Simulation summary

Calculations on Hf2ZnGeSi2Se [P4/nmm] with r2SCAN yield a G of 79 GPa and a Young's modulus of elasticity of 194 GPa.
With r²SCAN+rVV10, we obtain for RbSb [P2_1/c, No. 14] a G of 7 GPa and a Young's modulus of elasticity of 18 GPa.
With PBEsol, we obtain for GeN2TeTiZr5 [Pmmn, No. 59] a G of 85 GPa and a Young's modulus of elasticity of 216 GPa.
Calculations on GeSi14Ti33 [F222, No. 22] with r2SCAN yield a G of 91 GPa and a Young's modulus of elasticity of 222 GPa.
With r2SCAN, we obtain for GeOSc [P4/nmm, No. 129] a G of 51 GPa and a Young's modulus of elasticity of 132 GPa.
Calculations on B3MoNi10 [Fm-3m, No. 225] with r2SCAN yield a G of 93 GPa and a Young's modulus of elasticity of 249 GPa.
Calculations on CsRuRh3GeAs2 [Cmmm] with r2SCAN yield a G of 35 GPa and a Young's modulus of elasticity of 89 GPa.
With r²SCAN+rVV10, we obtain for Cs2HfO3 [Cmcm, No. 63] a G of 11 GPa and a Young's modulus of elasticity of 30 GPa.
Calculations on MgN4ReSc [P4_122, No. 91] with r2SCAN yield a G of 103 GPa and a Young's modulus of elasticity of 259 GPa.
Calculations on Ca15Ge8O32Si [P1, No. 1] with r2SCAN yield a G of 45 GPa and a Young's modulus of elasticity of 116 GPa.
With r2SCAN, we obtain for Al7Ga9O24 [P1, No. 1] a G of 90 GPa and a Young's modulus of elasticity of 235 GPa.
With r²SCAN+U, we obtain for Ba3NiO4 [R-3, No. 148] a G of 34 GPa and a Young's modulus of elasticity of 90 GPa.
Calculations on gallium arsenate [Cmcm, No. 63] with r²SCAN+rVV10 yield a G of 67 GPa and a Young's modulus of elasticity of 167 GPa.
Calculations on BRu2 [P-6m2, No. 187] with r2SCAN yield a G of 163 GPa and a Young's modulus of elasticity of 418 GPa.
Calculations on Ga2NaPt [R-3m, No. 166] with r²SCAN+rVV10 yield a G of 22 GPa and a Young's modulus of elasticity of 56 GPa.
With r²SCAN+rVV10, we obtain for CaMgO26Zr12 [R-3, No. 148] a G of 94 GPa and a Young's modulus of elasticity of 246 GPa.
Calculations on Al8Lu3Tm [Pmmm, No. 47] with r2SCAN yield a G of 72 GPa and a Young's modulus of elasticity of 168 GPa.
With PBEsol, we obtain for AgRh5Sn2 [I4_1/amd, No. 141] a G of 74 GPa and a Young's modulus of elasticity of 200 GPa.
Calculations on Cu2SiTe4Zn [Pmn2_1, No. 31] with r²SCAN+rVV10 yield a G of 28 GPa and a Young's modulus of elasticity of 73 GPa.
With r²SCAN+rVV10, we obtain for AsI2Mg2Rb [P-4m2, No. 115] a G of 11 GPa and a Young's modulus of elasticity of 29 GPa.
Experiment gives CaCO3 (R-3c) a Young's modulus of 88.3 GPa (polycrystal, pressed powder compact, 8 um particles, extrapolated to zero porosity, beam bending). Experiment gives CaCO3 (calcite, R-3c) a shear modulus of 32.28 GPa (298 K, Hill average of single-crystal stiffnesses, ultrasonic pulse). With r2SCAN, we obtain for vaterite calcium carbonate [C2/c, No. 15] a G of 26 GPa and a Young's modulus of elasticity of 69 GPa.
Calculations on Pt7Sn3 [C2/m, No. 12] with r2SCAN yield a G of 53 GPa and a Young's modulus of elasticity of 145 GPa.
Calculations on Ba3C6Sr [P-1, No. 2] with r²SCAN+rVV10 yield a G of 25 GPa and a Young's modulus of elasticity of 66 GPa.
Calculations on Ca3F16Mg5 [P2_1/c, No. 14] with r²SCAN+rVV10 yield a G of 46 GPa and a Young's modulus of elasticity of 113 GPa.
Calculations on C4CoLiO4 [P-43m, No. 215] with r2SCAN yield a G of 3 GPa and a Young's modulus of elasticity of 10 GPa.
Calculations on In4Zr5 [I4/mmm, No. 139] with r2SCAN yield a G of 42 GPa and a Young's modulus of elasticity of 110 GPa.
With r²SCAN+U, we obtain for Na2NiO4Zn [P2/c, No. 13] a G of 74 GPa and a Young's modulus of elasticity of 186 GPa.
Calculations on Ni5TaTe2 [I4/mmm, No. 139] with r²SCAN+D4 yield a G of 35 GPa and a Young's modulus of elasticity of 85 GPa.
With r2SCAN, we obtain for LaPS4 [I41/acd] a G of 18 GPa and a Young's modulus of elasticity of 46 GPa.
Calculations on GeHg2O4 [Fddd, No. 70] with r2SCAN yield a G of 21 GPa and a Young's modulus of elasticity of 58 GPa.
Calculations on strontium tetraborate [P2_12_12, No. 18] with r2SCAN yield a G of 133 GPa and a Young's modulus of elasticity of 312 GPa.
With r²SCAN+rVV10, we obtain for lead selenate [C2/c, No. 15] a G of 18 GPa and a Young's modulus of elasticity of 51 GPa.